HISS gives interstitial hydrogen close to the interface of m-ZrO2(001) with amorphous SiO2 (0.4 Å into the amorphous SiO2 from interface 1, bonded to 1 O at charge +1, bonded to 2 Zr at charge -1) (remark: one site in one model; a metastable level in HSE06; the H stays a proton, with its electrons on the stack's own atoms; its depth differs with its charge; the same calculation in HSE06 missed its lab check) a thermodynamic transition level ε(0/-1) referenced to the valence band maximum of monoclinic ZrO2 of 4.11 eV.
harmonic transition-state theory on optB88-vdW//rev-vdW-DF2 gives the elementary step Al(CH3)3* → Al(CH3)2* + CH3* on Ru(0001) at an F precoverage of 11.8 nm⁻² (1.02 nm² cell) (remark: the same calculation in rev-vdW-DF2 missed its lab check on clean surfaces' barriers; any barrier to entering the layer is left out; no saddle, as the path falls straight to the products; may be too fast, as any rise to the separated fragments isn't counted) a decadic logarithm of the reactive sticking coefficient at 300 °C in the absence of blocking by the layer of 0.0.
transition-state theory on HSE06-D3(BJ)//r2SCAN+rVV10 predicts that the etch step (*N)SiF3 + HF(g) + H2O(g) → *NH + H2O(g) + SiF4(g) (HF breaking the last Si-N back bond, with H2O as the proton's relay; once the site has reacted with 2 HF) on OH/NH-terminated β-Si3N4(0001) (6.0 OH/nm², 6.0 NH/nm²) (1.50 nm² cell) (remark: r2SCAN+rVV10 missed its lab check on barriers; the adsorbed state has already changed a bond; the reference surface relaxed to a lower form; the surface is metastable, as it has a lower form) has a log10 of the forward rate constant (s⁻¹) at 25 °C, starting from the adsorbed reactant of -11.8, a log10 of the forward rate constant (s⁻¹) at 250 °C, starting from the adsorbed reactant of -1.8 and a log10 of the forward rate constant (s⁻¹) at 600 °C, starting from the adsorbed reactant of 3.5.
r2SCAN-D4//ωB97X-D3(BJ) gives the gas-phase ion-pair formation e⁻ + SiF3(SMe) → SiF3⁻ + SMe⁺ (rearranged) + e⁻ (remark: not checked against measurements) a thermochemical threshold at 0 K of 9.64 eV.
r2SCAN+rVV10 gives an unsupported (01-11)-oriented slab of 6 cation layers from the P-3m1 hexagonal polymorph of La2O3 (indexed on a 3.9 × 3.9 × 6.1 Å cell, 2×1 cell, with 3 HF taken up on each face per 55 Å² cell) (remark: not checked against measurements) a ⟨M–F⟩ bond length of 2-coordinated surface F atoms of 2.39 Å, an average Bader charge of 2-fold coordinated surface F of -0.81 e, a ⟨M–F⟩ bond length of 3-coordinated surface F atoms of 2.50 Å, an average Bader charge of 3-fold coordinated surface F of -0.83 e, a ⟨M–F⟩ bond length of 5-coordinated surface F atoms of 2.73 Å and an average Bader charge of 5-fold coordinated surface F of -0.84 e.
r2SCAN on r2SCAN+rVV10 geometries gives an O atom (bonded to H and C, and to Al of the surface) of intact adsorbed phenol on bare NiAl(110) (coverage 1.08 per nm²) a Bader effective charge of oxygen in the ground state of -1.30 e, an atoms-in-molecules (AIM) charge on O with the core vacancy present and its charge counted of -0.88 e and an extra electrons in the adsorbate's Bader volumes with the core hole relative to the ground state (overestimate of charge transfer) of 0.41.
r2SCAN+rVV10 gives WF6 on pristine cubic (zinc-blende) ZnS(110) (coverage 0.82 per nm², intact) a total Bader charge summed over the adsorbate atoms, net of nuclear charge of -0.31 e and a vacuum level shift upon adsorption of 0.29 eV.
RPBE ΔSCF on r2SCAN+rVV10 geometries gives a Ti atom (in Cl3Ti; bonded to 3 Cl, and to 3 Pt of the surface) of the adsorbed product of the step TiCl4 → TiCl3* + Cl* on bare Pt(111) (coverage 0.94 per nm²) (remark: not checked against measurements; the program warned about the relaxation's electronic state; the product may have lower forms; less sure for a transition metal in a compound) a Ti 2p3/2 BE shift from Ti with 4 bonded Cl neighbors in TiCl4 vapor (WF of the adsorbate-free surface added) of -3.69 eV.
r2SCAN-D4/SMD//B3LYP-D4 predicts that aqueous In-N scission with the HF/H3O⁺ pair as the etchant (InCl2(H2O)-NHIn(OH)2(H2O) cluster for InN) (3 further explicit waters, etchant at 1 mol/L, its parts already together, a path on which the metal first binds the new group) (remark: this method missed its lab check; includes the metal's uptake of water; the metal may hold too few waters; forms with a further bridge, which can be much lower, were left out) has a ΔG of the reactant complex vs. separated reactants (25 °C) of -99.5 kJ/mol, a free energy of the In–F bond-forming transition state TS1 relative to the isolated reactants at 25 °C of -85.5 kJ/mol, a G(intermediate) − G(separated reactants) at 25 °C (bond intact, new non-aqua ligand on the metal) of -103.5 kJ/mol and a G_rel of transition state 2 (H transfer and In–N bond rupture, 25 °C, zero at the isolated reactants) of -42.5 kJ/mol.
DFT-HSE06 gives N on O's site in Dy2O3 in Ia-3 (remark: the host's gap may be too narrow; not checked against measurements; 4f levels left out) a (2+/4+) level relative to the valence band maximum of 1.21 eV and a (2+/4+) level's depth below the conduction band minimum of 4.25 eV.
ωB97M-V/C-PCM//B3LYP-D4 gives the aqueous cleavage of the Si-O bond of Si(CH3)2-O in the ring Si(CH3)2O(SiH2O)3 (a cluster model of a low-k organosilicate) by HF with H3O⁺ (3 further explicit waters, etchant at 1 mol/L, its parts already together, direct path with no adduct) (remark: this method missed its lab check) a Gibbs free energy barrier at 25 °C (largest rise from the reactants or any preceding minimum) of 97.0 kJ/mol and a common logarithm of the transition-state theory (TST) rate per bond per second with 1 molar pre-associated etchant at 25 °C of -4.2.
DFT-PBEsol gives the (31-41) twin boundary in hcp Hf (remark: not checked against measurements) a work of separation of the interface of 3.40 J/m2.
PBE0-D3(BJ)/SMD//B3LYP-D4 with 12 explicit outer waters predicts that the aqueous equilibrium [Hg(C3H4N2)(H2O)5]²⁺ + C3H4N2 ⇌ [Hg(C3H4N2)2(H2O)3]²⁺ + 2 H2O (ligand, in any protonation state: imidazole) (remark: the same calculation in ωB97M-V/SMD missed its lab check; the method's mean absolute error on like measurements is 3.3 log units) has a log K for binding at 25 °C of 10.7.
HISS gives a substitutional chromium impurity at the aluminum site in aluminium nitride (AlN) (net spin 1 μB at charge +2 and 2 μB at charge +1) (remark: such values missed their lab check) a free-to-bound emission linewidth at 0 K (electron capture in charge state +2) of 0.66 eV.
HSE06 ΔSCF on r2SCAN+rVV10 geometries predicts that a Sb atom (in C6H18Cl2GeSbSi2; bonded to Ge and 2 Si) of the adsorbed product of the step O-GeCl3* + Sb(SiMe3)3 → O-GeCl2(Sb(SiMe3)2)* + SiMe3Cl (earlier: GeCl4 binds at O-H and loses Cl as HCl) on (101) face of alpha-cristobalite SiO2 carrying 4.9 hydroxyls per square nanometre as single silanols (coverage 0.61 per nm²) (remark: its lab check passed, but had no case like this; its calibration, in a metal, may not carry over; the product may have lower forms; less sure, as electrons probably drifted into a level that the hole pulls down) has a BE(Sb 3d5/2) relative to E_vac of the surface prior to adsorption (single-line experimental calibration) of 533.94 eV.
ωB97M-V/SMD//B3LYP-D4 predicts that the intermediate in the aqueous cleavage of the Si-O bond of Si(C(CH3)3)(OH)2-OSiH3 (a cluster model of a low-k film or a silane's monolayer) by HF2⁻ (3 further explicit waters, etchant at 1 mol/L, associative path; at this point: adduct) has a Si-O Wiberg bond order (bond to the leaving group) of 0.57, an intrinsic atomic orbital (IAO) charge on the Si center of 1.76 e, an IAO charge on the leaving O of -1.04 e and a Si-F WBO (newly formed bond) of 0.40.
HSE06 on r2SCAN geometries predicts that an O atom (bonded to 4 Zn at 1.90 to 1.97 Å) in amorphous In-Zn oxide (In:Zn = 1:5) (defect-free, quenched sample 5) (remark: such values missed their lab check; a learned potential made the glass) has a ¹⁷O NMR quadrupolar coupling parameter C_Q of 1.58 MHz.
DFT-r2SCAN gives near-interfacial O_i defect in an a-Al2O3/a-In3GaZn2O8 stack (2.2 Å into the amorphous Al2O3 from interface 1, bonded to 1 Al + 1 In + 1 O at charge +2, bonded to 2 Al + 1 In at charge -2) (remark: one site in one model; the defect moves or rebonds away from this site; not converged with the cell's size; its depth differs with its charge; the same calculation in HSE06 missed its lab check) a U_eff = E(q+1) + E(q−1) − 2E(q) at q = -1 of 0.41 eV.
r2SCAN on r2SCAN+rVV10 geometries predicts that an O atom (bonded to C, and to Al of the surface) of intact adsorbed hexafluoroacetylacetone (enol) on adsorbate-free Al(111) (coverage 0.91 per nm²) has a Bader effective charge of oxygen in the ground state of -1.40 e, an atoms-in-molecules (AIM) charge on O with the core vacancy present and its charge counted of -0.83 e and an extra electrons in the adsorbate's Bader volumes with the core hole relative to the ground state (overestimate of charge transfer) of 0.38.
r2SCAN+rVV10 gives the added Al atom (originally bonded to 5 F) carrying 1 CF3COO (the surface has 1 F fewer) on α-AlF3(01-12) with a single AlF3 ad-unit (1.92 nm² cell) (remark: a state may be metastable) an atomic charge of Al from Bader analysis of 2.64 e, a Σq_Bader over the ligands of -0.86 e, a displacement of the Al atom away from the surface of 0.31 Å, a shortest Al–surface bond length of 1.81 Å and a number of bonds still linking the Al atom to the surface of 3.
rev-vdW-DF2 predicts that SiHCl3* → SiCl3* + H* on Si-terminated Mo3Si(110) with 8.9 Si/nm² preadsorbed (1.35 nm² cell) has a r(Si···H) of the scissile bond in the transition structure of 1.60 Å, an imaginary frequency of the transition state (magnitude, rigid slab) of 85 cm-1, a net Bader charge of the adsorbate at the transition state of -0.19 e and a change in forward activation energy on including zero-point energy of -0.05 eV.
DFT-PBEsol predicts that a single ruthenium adatom on Cu(100) whose surface layer is a quarter Sn (remark: not checked against measurements; a lower route may have been missed; the adatom is metastable, as it's lower once it enters or rearranges the surface; it may sink or react before it hops; the adatom is partly embedded, or the surface buckles under it; the added element's arrangement is assumed) has an Ed (hopping, easiest direction) of 0.693 eV.
RPBE//r2SCAN+rVV10 gives the reaction NH3(g) → NH2* + H* (dissociative adsorption; NH2 goes to the Ga atom and H to the N atom) at two bonded surface atoms (bare Ga and bare N) on pristine GaN(10-10) surface with +1.5% strain applied in the surface plane (1.35 nm² cell) (remark: r2SCAN+rVV10 missed its lab check on barriers) an activation barrier relative to the adsorbed state of 0.77 eV, a saddle-point energy relative to the separated reactants of -0.24 eV and a reverse activation energy of 1.12 eV.
HSE06 on r2SCAN geometries gives an O atom (bonded to 1 In, 1 Ga and 2 Zn; 3.12 Å from the defect) at an O vacancy holding one H (charge -1; as H on metal; the missing O was bonded to 1 In, 1 Ga and 2 Zn; nearest metals Zn at 1.3 Å, Ga at 1.9 Å, Zn at 1.9 Å, In at 2.6 Å and Ga at 3.2 Å) in amorphous InGaZnO4 (cooled at 3 K/ps) (remark: such values missed their lab check; a learned potential made the glass; it may ionize in a larger cell; metals trap two of the electrons, and in HSE06 such forms are almost never as stable as charge +1) a ¹⁷O NMR quadrupolar coupling parameter C_Q of -1.47 MHz.
DFT-r2SCAN predicts that Zn_i diffusion in trinickel silicide (Ni3Si) in Pm-3m (remark: not checked against measurements) has an in-plane migration barrier, (001) plane of 0.74 eV, an activation energy for migration in three dimensions of 1.24 eV, a highest saddle-point energy along the Zn diffusion path relative to bulk Zn of 4.67 eV, a relative energy of the true interstitial configuration, referenced to the most stable configuration with the atom on a host site of 0.61 eV and an interstitial migration energy Em along a path that never takes a substitutional site of 1.04 eV.
DFT (LDA) predicts that perovskite SrTiO3 with 4 Nd for Sr and 4 Al for Ti in 8 formula units (one quasi-random cell, stress-free, space group Cc, pseudocubic axes a ≤ b ≤ c, single domain at 0 K and fixed strain) (remark: the same calculation in r2SCAN+rVV10 missed its lab check; omits the quantum motion that keeps real SrTiO3 non-polar) has a lowest principal value of the static dielectric constant κ of 33.4, a middle eigenvalue of the static dielectric tensor of 36.6 and a static dielectric constant εs (largest principal component) of 47.1.
transition-state theory on r2SCAN+rVV10 predicts that the reaction Si-N + H2S → Si-SH + H-N of one molecule with one Si-N bond in Si2N2O in the amorphous state (at one 1.73 Å bond picked as typical, with the attacked Si bonded to 1 O and 3 N, and the leaving N to 3 Si at angles of 108° and 111° to the bond) (remark: not checked against measurements; a learned potential made the glass; the attacked bond doesn't fully break; no tunnelling or back reaction) has a log10 prefactor (s⁻¹, incl. ZPE term, 900 °C) of 12.4.
DFT-r2SCAN gives an O atom (bonded to 1 In and 2 Ga; 2.88 Å from the defect) at an O vacancy (charge 0; the missing O was bonded to 2 In and 1 Ga; nearest metals Ga at 1.6 Å, In at 1.8 Å, In at 2.5 Å, In at 3.3 Å and In at 3.5 Å) in amorphous In-Ga-Zn oxide (In:Ga:Zn = 4:1:1) (remark: not checked against measurements; a learned potential made the glass; with the core hole its sign may differ) a ΔEB(O 1s, initial state) with respect to the pristine-film O average of 0.04 eV and an initial-state ΔBE(O 1s) vs. the same atom without the defect of -0.03 eV.
r2SCAN molecular dynamics predicts that the B primary knock-on atom (PKA) in boron nitride (BN) (hexagonal BN structure, bonded to 3 N, 192-atom cell at 0 K, at r2SCAN+rVV10's lattice, kicked along [0.82 0.18 -1 0.92], 69° from pointing at a bonded neighbour, on a line that passes 0.7 Å from the B atom 4.3 Å ahead) has a max. KE of any other atom (E_PKA = 24.8 eV) of 2.8 eV, a max. KE of any other atom (E_PKA = 29.7 eV) of 2.6 eV, a max. KE of any other atom (E_PKA = 32.6 eV) of 2.1 eV and a max. KE of any other atom (E_PKA = 35.7 eV) of 2.8 eV.
r2SCAN molecular dynamics gives the recoil ejection of HfCl from the surface of aminated monoclinic HfO2(001), with 3.8 bridging NH2 and 3.8 bridging OH per nm², then modified (NH2 replaced by Cl: 3.8 per nm²) (kick along the outward normal to the group HfCl as a whole with ligands that it shared with its neighbours, which has 5 Hf-O and 1 Cl-Hf bonds to the surface and whose Hf lies 2.26 Å below the highest atom, 1.06 nm² cell at 0 K, one trajectory after a recoil of 14.53 eV, the departing fragment being the kicked atoms with any ligands that hung on them, less any that have broken away) (remark: may be off, as the trajectory didn't conserve energy well) a magnetic moment within the departing fragment's atomic spheres at 14.8 fs of 0.00 μB, a magnetic moment within the departing fragment's atomic spheres at 31.3 fs of 0.00 μB, a magnetic moment within the departing fragment's atomic spheres at 49.3 fs of 0.00 μB, a magnetic moment within the departing fragment's atomic spheres at 71.8 fs of 0.00 μB, a magnetic moment within the departing fragment's atomic spheres at 98.8 fs of 0.00 μB and a magnetic moment within the departing fragment's atomic spheres at 132.25 fs of 0.00 μB.
DFT-HSE06 gives Fe on Hf's site in HfZrO4 in Pc (net spin 4 μB at charge +2 and 5 μB at charge +1, in a metastable form at charge +1) (remark: the same atoms are lower as another defect; a lower electronic state was found; the host also self-traps holes; such barriers missed their lab check, and real ones can be far lower) a classical hole trapping barrier from configuration-coordinate potential energy curves, defect charge +1 before capture of 0.05 eV and an Eb (Marcus), hole capture, q = +1 of 0.06 eV.
rev-vdW-DF2 gives the reaction Ir(hfac)(CO)2(g) + 10 H2O(g) → Ir(s) + 7 CO2(g) + 15/2 H2(g) + 6 HF(g) (hfac: hexafluoroacetylacetonate) (remark: this method missed its lab check, putting depositions too far uphill) an electronic energy change of the reaction, ΔE of -0.28 eV, a Gibbs free energy change at 200 °C for gaseous reactants and products each at 1 bar of -7.42 eV, a Gibbs free energy change at 300 °C for gaseous reactants and products each at 1 bar of -8.58 eV and a Gibbs free energy change at 400 °C for gaseous reactants and products each at 1 bar of -9.76 eV.